Simulation summary

## Ca<sub>2</sub>Rh(100) surface (I4/mcm), t<sub>film</sub> = 10.4 Å
DFT-HSE06 results
calculated energy gap: 0.00 eV

## FeBiO<sub>4</sub> (I4<sub>1</sub>md)
DFT-r2SCAN results
average volume per atom: 12.3 A^3/atom

## ordered Mn<sub>2</sub>Ga<sub>0.5</sub>Al<sub>0.5</sub>(100) surface (Cmmm), t<sub>film</sub> = 7.8 Å
DFT-PBEsol results
remark: doubtful
E<sub>vac</sub> − E<sub>F</sub>: 4.86 eV

## SrInN(100) surface (P4/nmm), t<sub>film</sub> = 9.6 Å
r²SCAN+D3(BJ)-ATM results
E<sub>vac</sub> − E<sub>F</sub>: 3.00 eV